Calculated properties

compound	symmetry	method	heat of formation [eV/atom]	measured
SnPtSe	Pmn2_1	DFT-PBE	-0.55	-
Sn2Pt2NbSc	I-42d	DFT-PBE	-0.84	-
CdNa2Te2	P-4m2	HSEsol	-0.80	-
delafossite FeAgO2	R-3m	r²SCAN+U+rVV10	-1.16	-
MnAgF3	R-3c	DFT-r2SCAN	-2.20	-
MnSb2F12	P-1	r²SCAN+rVV10	-2.60	-
Mn6P2Se3	R3m	DFT-r2SCAN	-0.74	-
full-Heusler MnPd2Sb	-	DFT-PBE	-0.29	-
Rb3SbSe2F4	C2	r²SCAN+rVV10	-2.15	-
CdPbS2	R-3m	r²SCAN+rVV10	-0.69	-
NaMn(CN)3	R-3	DFT-r2SCAN	-0.14	-
MoFeCl6	R-3	r²SCAN+U+rVV10	-1.12	-
Co2BaP4	I4/mmm	DFT-r2SCAN	-0.68	-
CuKO2	Cmcm	r²SCANh	-1.13	-
Nb5Ni4As4	I4/m	DFT-PBE	-0.54	-
Hf2FeSi2	P4/mbm	DFT-r2SCAN	-0.70	-
Ni2TaGa	Fm-3m	DFT-PBE	-0.35	-
TiTe2O6	P21/c	DFT-r2SCAN	-1.72	-
Au3IBr	Cmcm	DFT-r2SCAN	-0.06	-
TiSiAs	P4/nmm	r²SCAN+rVV10	-0.69	-
AlSiCN	P3m1	DFT-r2SCAN	-0.93	-
TlI	R-3	r²SCAN+rVV10	-0.68	TlI (Cmcm): formation enthalpy = -123.8 kJ/mol (298 K)
IrFe2O6	P4_2/mnm	r²SCAN+U	-1.28	-
PdLa2H3O2	C2/m	DFT-r2SCAN	-1.86	-
SnCaK2O4	I-4	DFT-r2SCAN	-2.07	-
BaCu2P4	Fddd	r²SCAN+rVV10	-0.59	-
KCrPO4	Fdd2	r²SCAN+U+rVV10	-2.32	-
PtLi	P2_13	DFT-PBE	-0.38	-
PtFe7	Im-3m	DFT-r2SCAN	-0.12	-
TiSrGe	P4/nmm	DFT-PBE	-0.46	-
FeRbO2	I-4	r²SCAN+U	-1.64	-
Al3MnLa	I-4m2	DFT-r2SCAN	-0.40	-